DFT results

| Formula | Space group | measured | Functional | Longitudinal sound velocity v<sub>l</sub> (polycrystalline) [km s⁻¹] | Aggregate shear-wave velocity V<sub>S</sub> [km s⁻¹] | θ<sub>D</sub>^el [K] |
|---|---|---|---|---|---|---|
| face-centered cubic palladium | - | longitudinal speed of sound 4.68 km/s, transverse speed of sound 1900 m/s (fcc), Debye temperature 275 K (fcc, calorimetric, approximate) | PBE | 4.331 | 1.826 | 247.9 |
| InAl<sub>2</sub>Ga<sub>3</sub>N<sub>6</sub> | P1 | - | PET-MAD-S 1.6+D3(BJ) (machine-learned potential) | 7.740 | 4.374 | 640.7 |